Task: estimate the PBEsol+DMFT result for the (001) surface plane of Co4Cr (I4/m) (t_film = 5.2 Å).
Answer: computed band gap 0.0 eV